| Crystal | Space group | System | Functional | Result |
|---|---|---|---|---|
| Mg9Si5 | P63/m | Pb substituting for Mg (4-fold site), 1 in 18 | DFT (PBEsol) | electronic density of states near the Fermi level (within about 0.4 eV) 0.200 states/eV per atom |
| tistarite (Ti2O3) | - | Cr_Ti, 25% Cr substitution | DFT (PBEsol) | electronic density of states near the Fermi level (within about 0.4 eV) 0.541 states/eV per atom; spin polarization near the Fermi level 14.28 %; net spin magnetisation per cell 2.308 μ_B; maximum local spin moment 2.116 μ_B |
| Fe2NbZrAsP | Pmn2_1 | - | HSE03 | electronic density of states near the Fermi level (within about 0.4 eV) 0.487 states/eV per atom |
| Mo3Ta3C4N2 | P2 | - | r2SCAN meta-GGA | electronic density of states near the Fermi level (within about 0.4 eV) 0.333 states/eV per atom; Hill shear modulus 224.6 GPa; Young's modulus E in the Hill approximation 554.1 GPa; mixing energy relative to TaMoN2 and TaMoC2 in the Pmm2 structure -118.5 meV per atom; Poisson's ratio from the Hill-averaged bulk and shear moduli 0.234; longitudinal wave velocity of the polycrystalline aggregate 7.421 km s⁻¹ |
| Pd2Ag2Al | I4/mmm | - | SCAN+rVV10 | electronic density of states near the Fermi level (within about 0.4 eV) 0.265 states/eV per atom |
| C15 TaV2 | Fd-3m | Sc substituting for V, 1 in 16 | BEEF-vdW | electronic density of states near the Fermi level (within about 0.4 eV) 1.349 states/eV per atom |
| RuV11 | C2/m | - | DFT (PBEsol) | electronic density of states near the Fermi level (within about 0.4 eV) 1.322 states/eV per atom |
| AlAu6La2 | P-3m1 | - | r2SCAN+D3(BJ)-ATM | electronic density of states near the Fermi level (within about 0.4 eV) 0.435 states/eV per atom |
| Al2CuNiPt2 | R3m | neutral H_i, 24-atom simulation cell | r2SCAN meta-GGA | electronic density of states near the Fermi level (within about 0.4 eV) 0.487 states/eV per atom |
| Au2Pd9Zr | P4/mmm | - | r2SCAN+SOC | electronic density of states near the Fermi level (within about 0.4 eV) 0.821 states/eV per atom |
| Rh3Ga4 | R-3m | neutral Rh vacancy (14-fold site), 28-atom cell | DFT (PBEsol) | electronic density of states near the Fermi level (within about 0.4 eV) 0.445 states/eV per atom |
| Y8Co3IrPd2 | Pm | - | DFT (PBEsol) | electronic density of states near the Fermi level (within about 0.4 eV) 0.602 states/eV per atom; mixing energy relative to Y4Ir2Pd and Y4Co2Pd in the R-3m structure 2.157 meV per atom |